Computed values

Calculations on the reaction O-SiH2(NMe2)* + H2O → O-SiH2(OH)* + HNMe2 (co-reactant's ligand exchange; following O-H* + SiH2(NMe2)2 → O-SiH2(NMe2)* + HNMe2; the grafted Si is bonded to one O of the surface) on α-cristobalite SiO<sub>2</sub>(101) with a single-silanol surface concentration of 4.9 × 10¹⁴ cm⁻² (1.63 nm² surface cell) with HSE06-D3(BJ)//r²SCAN+rVV10 yield a calculated pre-reaction bandgap of the thin slab with surface states included of 6.14 eV, a highest occupied level of the slab relative to the vacuum level before the reaction of -7.10 eV, a slab LUMO energy relative to vacuum before the reaction step of -0.96 eV, a calculated HOMO–LUMO gap of the thin slab at the TS (including surface states) of 6.79 eV, a calculated energy gap of the reacted thin slab including surface states once any gaseous product has left of 7.67 eV and a position of the slab's highest filled level on the vacuum scale following the reaction and release of any volatile product of -8.92 eV. Calculations on a near-interface interstitial H atom in the HfO<sub>2</sub>-on-GaAs(110) stack (1.9 Å into the GaAs from interface 2, the lower (110) face of GaAs against HfO2, bonded to 1 As + 1 Ga at charge +1, bonded to 1 Ga at charge -1) with TASK (remark: one site in one model; shallow levels aren't counted; includes a wider rearrangement of the stack; its depth differs with its charge) yield a thermodynamically stable charge state for E<sub>F</sub> at the GaAs valence band maximum of 1 e and a charge state with the lowest formation energy for E<sub>F</sub> at the CBM of GaAs of -1 e.